Calculated properties

interstitial O near the interface of amorphous Al2O3 on amorphous InGa3Zn2O8, 1.9 Å into the amorphous InGa3Zn2O8 from interface 1, bonded to 2 Ga + 1 Zn at charge +1, bonded to 1 Ga + 1 In + 1 Zn at charge -2, Fermi level at the VBM of amorphous InGa3Zn2O8, against O2 molecules | r²SCAN (remark: one site in one model; its depth differs with its charge; not checked against measurements) | formation energy (charge -1) 2.13 eV
bare Pt(111) surface, ordered monolayer of the carboxylic acid C13H23F3O2 (R-COOH → RCOO* + ½ H2, R = 12,12,12-trifluorododecyl), 3.75 molecules/nm², 1 per cell | r2SCAN+rVV10 on rev-vdW-DF2 geometries (remark: this kind of calculation missed its lab check; such changes were mostly too negative) | change in work function on coating -0.96 eV